First-principles data

According to HSE, the (100) surface of Ag4Cu (Cmcm) (7.9 Å film) has a work function of 3.95 eV.
At the HSE level, a film with its surfaces parallel to the (110) planes of SnAu (thickness ~15 Å, Al replacing the outermost Sn atoms) shows a work function of 4.70 eV.
At the mBEEF level, the (001) surface of TiPd4 (I4/m) (5.8 Å film) shows a work function of 4.41 eV.
At the LDA level, an atomically thin sheet of TiHfTaSe6 (Cm, no. 8) (thickness of 2 layers) shows a work function of 5.31 eV.
According to HSE, a film with its surfaces parallel to the (010) planes of MgIn3Sn2 (thickness ≈ 14 Å, indices referred to the ordered cell, Sb substituted for the outermost Sn) has a work function of 3.98 eV.
According to mBEEF, a rubidium substitutional on potassium in a sheet of KOsOCl4 (1/4 substitution) has a work function of 7.13 eV.
According to GGA-PBEsol, the (100) surface plane of PdAg3 (Pmmn, no. 59) (film thickness 11.6 Å) has a work function of 4.75 eV.
According to MGGAC, the (10-11) surface plane of MgZr2 (C2/m, no. 12) (film thickness 8.2 Å) has a work function of 3.83 eV.
At the WC level, the (001) surface of HfTi2V2N5 (I4/mmm) (10.6 Å film) shows a work function of 3.05 eV.
According to r²SCAN, the (110) surface of YAg8 (I4/mmm) (6.2 Å film) has a work function of 4.23 eV.
At the GGA-PBEsol level, the (100) surface plane of BaMgCuAs2 (I-4m2, no. 119) (film thickness 8.4 Å) shows a work function of 3.50 eV.
According to LDA, a film with its surfaces parallel to the (100) planes of Ta4N5 (thickness ~14 Å, O replacing the outermost N atoms) has a work function of 2.97 eV.